the gas-phase dissociative electron attachment e⁻ + CoF(iPr-amd) → Co(iPr-amd) + F⁻ (iPr-amd: N,N'-diisopropylacetamidinato) was studied in r²SCAN-D4//ωB97X-D3(BJ) (remark: not checked against measurements), where its thermochemical threshold at 0 K equals 2.37 eV.

Within r²SCAN-D4//ωB97X-D3(BJ), the gas-phase loss of neutral bis(trimethylsilyl)amido from SnF(hmds) on electron-impact ionization, giving SnF⁺ and 2 e⁻ (hmds: bis(trimethylsilyl)amido) (remark: not checked against measurements) is found to have a thermochemical threshold at 0 K of 10.74 eV.

the gas-phase dissociative ionization e⁻ + SiCl(NMe2)2 → SiCl(NMe2) + NMe2⁺ (rearranged) + 2 e⁻ was studied in CCSD(T)//ωB97X-D3(BJ) (remark: not checked against measurements), where its thermochemical threshold at 0 K equals 7.68 eV.

Within B2GP-PLYP-D3(BJ)//ωB97X-D3(BJ), the gas-phase ion-pair formation e⁻ + MnCp(CO)2(PH3) → MnCp(CO)(PH3)⁻ + CO⁺ + e⁻ (remark: not checked against measurements; the double hybrid and the other functionals disagree; spin-contaminated) is found to have a thermochemical threshold at 0 K of 16.69 eV.

the gas-phase ion-pair formation e⁻ + Mo(CO)3(PH3) → Mo(CO)3⁻ + PH3⁺ + e⁻ was studied in CCSD(T)//ωB97X-D3(BJ) (remark: not checked against measurements), where its thermochemical threshold at 0 K equals 9.74 eV.

Within B2GP-PLYP-D3(BJ)//ωB97X-D3(BJ), the gas-phase channel e⁻ + Pt(CO)2·C4H8O → Pt(CO)2⁺ + C4H8O + 2 e⁻ (thf: tetrahydrofuran) (remark: not checked against measurements) is found to have a thermochemical threshold at 0 K of 9.56 eV.

Within ωB97M-V//ωB97X-D3(BJ), the gas-phase dissociative ionization e⁻ + GaCl2(iPr-amd) → GaCl2⁺ + iPr-amd + 2 e⁻ (iPr-amd: N,N'-diisopropylacetamidinato) (remark: not checked against measurements) is found to have a thermochemical threshold at 0 K of 12.39 eV.

Within CCSD(T)//ωB97X-D3(BJ), the gas-phase ion-pair formation e⁻ + MnMe(CO)3 → Mn(CO)3⁺ + CH3⁻ + e⁻ (remark: not checked against measurements; some of this molecule's thresholds have a large triples correction; a ground state's spin is unsure) is found to have a thermochemical threshold at 0 K of 9.03 eV.

the gas-phase dissociative electron attachment e⁻ + CoCp(C4H6) → Co(C4H6)⁻ + Cp (ligand: butadiene) was studied in PBE0-D3(BJ)//ωB97X-D3(BJ) (remark: not checked against measurements; the double hybrid and the other functionals disagree; a ground state's spin is unsure), where its thermochemical threshold at 0 K equals 3.20 eV.

the electron-induced cleavage of a free Ta(SiH3)Cl4 molecule into neutral TaCl4, the SiH3⁺ fragment ion and 2 outgoing electrons was studied in CCSD(T)//ωB97X-D3(BJ) (remark: not checked against measurements), where its thermochemical threshold at 0 K equals 10.01 eV.

the gas-phase dissociative electron attachment e⁻ + Ge(NH2)(dmamp) → Ge(NH2)⁻ + dmamp (dmamp: 1-dimethylamino-2-methyl-2-propoxo) was studied in B2GP-PLYP-D3(BJ)//ωB97X-D3(BJ) (remark: not checked against measurements), where its thermochemical threshold at 0 K equals 4.17 eV.

Within ωB97M-V//ωB97X-D3(BJ), the gas-phase dissociative ionization e⁻ + CrCp(CO)(NO) → Cr(CO)(NO)⁺ + Cp + 2 e⁻ (remark: not checked against measurements; spin-contaminated) is found to have a thermochemical threshold at 0 K of 10.59 eV.

Within B2GP-PLYP-D3(BJ)//ωB97X-D3(BJ), the gas-phase dissociative electron attachment e⁻ + Zr(NMe2)3(SMe) → Zr(NMe2)3 + SMe⁻ (remark: not checked against measurements) is found to have a thermochemical threshold at 0 K of 2.22 eV.

Within r²SCAN-D4//ωB97X-D3(BJ), the gas-phase dissociative electron attachment e⁻ + W(C2Me2)(CO)5 → W(C2Me2)(CO)4⁻ + CO (C2Me2: 2-butyne) (remark: not checked against measurements) is found to have a thermochemical threshold at 0 K of -0.17 eV.

the gas-phase dissociative electron attachment e⁻ + HNsBu2 → CH3CH2CH(CH3)NH + CH3CHCH2CH3⁻ (parent molecule: di-sec-butylamine) was studied in CCSD(T)//ωB97X-D3(BJ) (remark: not checked against measurements), where its thermochemical threshold at 0 K equals 3.60 eV.

Within CCSD(T)//ωB97X-D3(BJ), the gas-phase dissociative electron attachment e⁻ + YCl2(OSiMe3) → YCl2⁻ + OSiMe3 (remark: not checked against measurements) is found to have a thermochemical threshold at 0 K of 4.32 eV.

the gas-phase ion-pair formation e⁻ + HfCl(NMe2) → HfCl⁻ + NMe2⁺ (rearranged) + e⁻ was studied in B2GP-PLYP-D3(BJ)//ωB97X-D3(BJ) (remark: not checked against measurements; the spin-orbit correction may lower a closed shell slightly too much), where its thermochemical threshold at 0 K equals 9.62 eV.

the gas-phase ion-pair formation e⁻ + SnCl3(NMe2) → SnCl3⁻ + NMe2⁺ (rearranged) + e⁻ was studied in B2GP-PLYP-D3(BJ)//ωB97X-D3(BJ) (remark: not checked against measurements), where its thermochemical threshold at 0 K equals 4.14 eV.

Within B2GP-PLYP-D3(BJ)//ωB97X-D3(BJ), the gas-phase dissociative electron attachment e⁻ + BMe2(SiMe3) → BMe(SiMe3) + CH3⁻ (remark: not checked against measurements) is found to have a thermochemical threshold at 0 K of 4.20 eV.

the gas-phase dissociative electron attachment e⁻ + SeMe(tBu) → Se(tBu) + CH3⁻ was studied in PBE0-D3(BJ)//ωB97X-D3(BJ) (remark: not checked against measurements), where its thermochemical threshold at 0 K equals 2.71 eV.

Within B2GP-PLYP-D3(BJ)//ωB97X-D3(BJ), the gas-phase dissociative electron attachment e⁻ + Rh(iPr-amd)(C2H4) → Rh(C2H4)⁻ + iPr-amd (iPr-amd: N,N'-diisopropylacetamidinato) (remark: not checked against measurements) is found to have a thermochemical threshold at 0 K of 3.17 eV.

Within CCSD(T)//ωB97X-D3(BJ), the gas-phase dissociative electron attachment e⁻ + GaCpMe2 → GaMe2⁻ + Cp (remark: not checked against measurements) is found to have a thermochemical threshold at 0 K of 1.99 eV.

Within PBE0-D3(BJ)//ωB97X-D3(BJ), the gas-phase dissociative ionization e⁻ + MgPh2 → MgPh⁺ + Ph + 2 e⁻ (remark: not checked against measurements) is found to have a thermochemical threshold at 0 K of 9.53 eV.

the Cr(CO)4(N2)⁻ + CO channel of dissociative attachment to Cr(CO)5(N2) in the gas phase was studied in ωB97M-V//ωB97X-D3(BJ) (remark: not checked against measurements; the double hybrid and the other functionals disagree), where its thermochemical threshold at 0 K equals -0.11 eV.

Within ωB97M-V//ωB97X-D3(BJ), the gas-phase dissociative electron attachment e⁻ + Sc(OH)(OEt)2 → Sc(OH)(OEt)⁻ + OEt (remark: not checked against measurements; a structure keeps a stray imaginary mode) is found to have a thermochemical threshold at 0 K of 4.18 eV.

the gas-phase dissociative ionization e⁻ + Fe(C4H6)(CO) → Fe(CO) + 1,3-C4H6⁺ + 2 e⁻ (ligand: butadiene) was studied in CCSD(T)//ωB97X-D3(BJ) (remark: not checked against measurements; some of this molecule's thresholds have a large triples correction; a ground state's spin is unsure), where its thermochemical threshold at 0 K equals 11.65 eV.

Within PBE0-D3(BJ)//ωB97X-D3(BJ), the gas-phase dissociative electron attachment e⁻ + ScEt2(OH) → ScEt2⁻ + OH (remark: not checked against measurements) is found to have a thermochemical threshold at 0 K of 4.83 eV.

the gas-phase dissociative ionization e⁻ + LaCl2(NEt2) → LaCl2 + NEt2⁺ (rearranged) + 2 e⁻ was studied in PBE0-D3(BJ)//ωB97X-D3(BJ) (remark: not checked against measurements), where its thermochemical threshold at 0 K equals 8.77 eV.

Within CCSD(T)//ωB97X-D3(BJ), the gas-phase dissociative electron attachment e⁻ + InCpCl2 → InCpCl + Cl⁻ (remark: not checked against measurements) is found to have a thermochemical threshold at 0 K of 0.13 eV.

the gas-phase dissociative electron attachment e⁻ + NiMe2(cod) → NiMe(cod)⁻ (rearranged) + CH3 (cod: 1,5-cyclooctadiene) was studied in B2GP-PLYP-D3(BJ)//ωB97X-D3(BJ) (remark: not checked against measurements), where its thermochemical threshold at 0 K equals 1.12 eV.

Within PBE0-D3(BJ)//ωB97X-D3(BJ), the gas-phase dissociative ionization e⁻ + SnCl3(hfac) → SnCl2(hfac)⁺ + Cl + 2 e⁻ (hfac: hexafluoroacetylacetonato) (remark: not checked against measurements) is found to have a thermochemical threshold at 0 K of 10.86 eV.

the gas-phase ion-pair formation e⁻ + Co(CO)2(NO)(NCMe) → Co(CO)(NO)(NCMe)⁻ (rearranged) + CO⁺ + e⁻ (NCMe: acetonitrile) was studied in r²SCAN-D4//ωB97X-D3(BJ) (remark: not checked against measurements; the double hybrid and the other functionals disagree), where its thermochemical threshold at 0 K equals 14.25 eV.